{"compound": "YGa₆", "space_group": "P4/nbm", "system": "structure optimized with r2SCAN", "method": "LAK + Boltzmann transport with a constant mean free path", "remark": "the same calculation in r2SCAN missed its lab check; so anisotropic that a polycrystal's value can lie far from the mean", "weak-field ordinary Hall coefficient at 295 K with the magnetic field along the a axis [×10⁻¹⁰ m³/C]": -5.18, "initial slope dρ_H/dB of the ordinary Hall resistivity at 295 K for B ∥ c (negative if electron-like) [×10⁻¹⁰ m³/C]": 0.296, "ordinary ⟨RH⟩ (295 K, B → 0, orientation average) [×10⁻¹⁰ m³/C]": -3.36}
{"compound": "α-BaAl₂Ge₂", "system": "after r2SCAN structural relaxation, unit cell with b < a < c", "method": "LAK + Boltzmann transport with a constant relaxation time", "remark": "the same calculation in r2SCAN missed its lab check on Hall coefficients for a constant mean free path; its Fermi surface is small, so slight doping could change this greatly; the mean Hall coefficient's sign depends on the scattering that is assumed; so anisotropic that a polycrystal's value can lie far from the mean", "weak-field ordinary Hall coefficient at 295 K with the magnetic field along the a axis [×10⁻¹⁰ m³/C]": 19.9, "ordinary Hall coefficient for B ∥ b and ωcτ ≪ 1 at 295 K (RH < 0 for electrons) [×10⁻¹⁰ m³/C]": -91.1, "initial slope dρ_H/dB of the ordinary Hall resistivity at 295 K for B ∥ c (negative if electron-like) [×10⁻¹⁰ m³/C]": -469, "ordinary ⟨RH⟩ (295 K, B → 0, orientation average) [×10⁻¹⁰ m³/C]": -180}
{"compound": "LaRhIn₂", "space_group": "Cmcm", "system": "after r2SCAN structural relaxation, unit cell with a < c < b", "method": "r²SCAN + Boltzmann transport with a constant mean free path", "remark": "this method missed its lab check; the bands' parts of the mean Hall coefficient nearly cancel, so unequal scattering could change even its sign", "weak-field ordinary Hall coefficient at 295 K with the magnetic field along the a axis [×10⁻¹⁰ m³/C]": -2.86, "ordinary Hall coefficient for B ∥ b and ωcτ ≪ 1 at 295 K (RH < 0 for electrons) [×10⁻¹⁰ m³/C]": 4.93, "initial slope dρ_H/dB of the ordinary Hall resistivity at 295 K for B ∥ c (negative if electron-like) [×10⁻¹⁰ m³/C]": 1.80, "ordinary ⟨RH⟩ (295 K, B → 0, orientation average) [×10⁻¹⁰ m³/C]": 1.29}
{"compound": "La3TlC", "space_group": "Pm-3m", "system": "r2SCAN structure", "method": "r²SCAN + Boltzmann transport with a constant mean free path", "remark": "this method missed its lab check; the bands' parts of the mean Hall coefficient nearly cancel, so unequal scattering could change even its sign", "ordinary Hall coefficient for ωcτ ≪ 1 at 295 K (RH < 0 for electrons) [×10⁻¹⁰ m³/C]": 6.89}
{"compound": "fluorite-type AuGa₂", "method": "PBEsol + Boltzmann transport with electron-phonon scattering", "remark": "the same calculation in r2SCAN missed its lab check on Hall coefficients for a constant mean free path", "ordinary Hall coefficient for ωcτ ≪ 1 at 295 K (RH < 0 for electrons) [×10⁻¹⁰ m³/C]": 1.08, "Hall mobility limited by electron-phonon scattering at T = 295 K [cm²/Vs]": 11}
{"compound": "elemental silver", "method": "r²SCAN + Boltzmann transport with electron-phonon scattering", "remark": "this method missed its lab check on Hall coefficients for a constant mean free path", "ordinary Hall coefficient for ωcτ ≪ 1 at 295 K (RH < 0 for electrons) [×10⁻¹⁰ m³/C]": -0.853, "Hall mobility limited by electron-phonon scattering at T = 295 K [cm²/Vs]": 49}
{"compound": "Nb₃Si", "space_group": "I-4", "system": "structure optimized with r2SCAN", "method": "r²SCAN + spin-orbit coupling + Boltzmann transport with a constant mean free path", "remark": "the same calculation in r2SCAN missed its lab check; a component's sign depends on the scattering that is assumed", "weak-field ordinary Hall coefficient at 295 K with the magnetic field along the a axis [×10⁻¹⁰ m³/C]": -0.405, "initial slope dρ_H/dB of the ordinary Hall resistivity at 295 K for B ∥ c (negative if electron-like) [×10⁻¹⁰ m³/C]": -1.25, "ordinary ⟨RH⟩ (295 K, B → 0, orientation average) [×10⁻¹⁰ m³/C]": -0.686}
{"compound": "NiPdGe", "space_group": "P4/nmm", "system": "structure optimized with r2SCAN", "method": "LAK + Boltzmann transport with a constant relaxation time", "remark": "the same calculation in r2SCAN missed its lab check on Hall coefficients for a constant mean free path; the mean Hall coefficient's sign depends on the scattering that is assumed", "weak-field ordinary Hall coefficient at 295 K with the magnetic field along the a axis [×10⁻¹⁰ m³/C]": -0.300, "initial slope dρ_H/dB of the ordinary Hall resistivity at 295 K for B ∥ c (negative if electron-like) [×10⁻¹⁰ m³/C]": 0.316, "ordinary ⟨RH⟩ (295 K, B → 0, orientation average) [×10⁻¹⁰ m³/C]": -0.094}
{"compound": "La3Pd4Si4", "space_group": "Immm", "system": "r2SCAN structure, axes a < b < c", "method": "r²SCAN + Boltzmann transport with a constant relaxation time", "remark": "this method missed its lab check on Hall coefficients for a constant mean free path; so anisotropic that a polycrystal's value can lie far from the mean", "weak-field ordinary Hall coefficient at 295 K with the magnetic field along the a axis [×10⁻¹⁰ m³/C]": 3.82, "ordinary Hall coefficient for B ∥ b and ωcτ ≪ 1 at 295 K (RH < 0 for electrons) [×10⁻¹⁰ m³/C]": 1.41, "initial slope dρ_H/dB of the ordinary Hall resistivity at 295 K for B ∥ c (negative if electron-like) [×10⁻¹⁰ m³/C]": -2.50, "ordinary ⟨RH⟩ (295 K, B → 0, orientation average) [×10⁻¹⁰ m³/C]": 0.908}
{"compound": "SrNi4Sn2", "space_group": "I4/mcm", "system": "r2SCAN structure", "method": "PBEsol + Boltzmann transport with a constant relaxation time", "remark": "the same calculation in r2SCAN missed its lab check on Hall coefficients for a constant mean free path", "weak-field ordinary Hall coefficient at 295 K with the magnetic field along the a axis [×10⁻¹⁰ m³/C]": -1.22, "initial slope dρ_H/dB of the ordinary Hall resistivity at 295 K for B ∥ c (negative if electron-like) [×10⁻¹⁰ m³/C]": -2.29, "ordinary ⟨RH⟩ (295 K, B → 0, orientation average) [×10⁻¹⁰ m³/C]": -1.58}
{"compound": "L12 LaPb3", "space_group": "Pm-3m", "system": "r2SCAN structure", "method": "r²SCAN + Boltzmann transport with a constant mean free path", "remark": "this method missed its lab check; the mean Hall coefficient's sign depends on the scattering that is assumed", "ordinary Hall coefficient for ωcτ ≪ 1 at 295 K (RH < 0 for electrons) [×10⁻¹⁰ m³/C]": 0.825}
{"compound": "dinickel silicide", "space_group": "Pnma", "system": "after r2SCAN structural relaxation, unit cell with b < a < c", "method": "r²SCAN + Boltzmann transport with a constant mean free path", "remark": "this method missed its lab check; the mean Hall coefficient's sign depends on the scattering that is assumed; the bands' parts of the mean Hall coefficient nearly cancel, so unequal scattering could change even its sign", "weak-field ordinary Hall coefficient at 295 K with the magnetic field along the a axis [×10⁻¹⁰ m³/C]": -0.268, "ordinary Hall coefficient for B ∥ b and ωcτ ≪ 1 at 295 K (RH < 0 for electrons) [×10⁻¹⁰ m³/C]": -1.80, "initial slope dρ_H/dB of the ordinary Hall resistivity at 295 K for B ∥ c (negative if electron-like) [×10⁻¹⁰ m³/C]": 0.182, "ordinary ⟨RH⟩ (295 K, B → 0, orientation average) [×10⁻¹⁰ m³/C]": -0.628}
{"compound": "kotulskite (palladium monotelluride)", "system": "structure optimized with r2SCAN", "method": "r²SCAN + Boltzmann transport with a constant relaxation time", "remark": "this method missed its lab check on Hall coefficients for a constant mean free path; the mean Hall coefficient's sign depends on the scattering that is assumed", "weak-field ordinary Hall coefficient at 295 K with the magnetic field along the a axis [×10⁻¹⁰ m³/C]": 1.92, "initial slope dρ_H/dB of the ordinary Hall resistivity at 295 K for B ∥ c (negative if electron-like) [×10⁻¹⁰ m³/C]": -1.29, "ordinary ⟨RH⟩ (295 K, B → 0, orientation average) [×10⁻¹⁰ m³/C]": 0.852}
{"compound": "K₄P₃", "space_group": "Cmcm", "system": "structure optimized with r2SCAN, axes chosen so that c > b > a", "method": "r²SCAN + Boltzmann transport with a constant relaxation time", "remark": "this method missed its lab check on Hall coefficients for a constant mean free path; without dispersion, so weakly bound layers or chains may lie too far apart; a component's sign depends on the scattering that is assumed; so anisotropic that a polycrystal's value can lie far from the mean; numerically unsure, as it hardly conducts in one direction", "weak-field ordinary Hall coefficient at 295 K with the magnetic field along the a axis [×10⁻¹⁰ m³/C]": 108, "ordinary Hall coefficient for B ∥ b and ωcτ ≪ 1 at 295 K (RH < 0 for electrons) [×10⁻¹⁰ m³/C]": -23.9, "initial slope dρ_H/dB of the ordinary Hall resistivity at 295 K for B ∥ c (negative if electron-like) [×10⁻¹⁰ m³/C]": 5.16, "ordinary ⟨RH⟩ (295 K, B → 0, orientation average) [×10⁻¹⁰ m³/C]": 29.8}
{"compound": "zirconium dodecaboride", "space_group": "Fm-3m", "system": "structure optimized with r2SCAN", "method": "r²SCAN + spin-orbit coupling + Boltzmann transport with a constant mean free path", "remark": "the same calculation in r2SCAN missed its lab check", "ordinary Hall coefficient for ωcτ ≪ 1 at 295 K (RH < 0 for electrons) [×10⁻¹⁰ m³/C]": -2.30}
{"compound": "Ru4Al3B2", "space_group": "P4/mmm", "system": "r2SCAN structure", "method": "r²SCAN + Boltzmann transport with a constant mean free path", "remark": "this method missed its lab check; the mean Hall coefficient's sign depends on the scattering that is assumed; the bands' parts of the mean Hall coefficient nearly cancel, so unequal scattering could change even its sign; so anisotropic that a polycrystal's value can lie far from the mean", "weak-field ordinary Hall coefficient at 295 K with the magnetic field along the a axis [×10⁻¹⁰ m³/C]": 3.30, "initial slope dρ_H/dB of the ordinary Hall resistivity at 295 K for B ∥ c (negative if electron-like) [×10⁻¹⁰ m³/C]": -7.92, "ordinary ⟨RH⟩ (295 K, B → 0, orientation average) [×10⁻¹⁰ m³/C]": -0.441}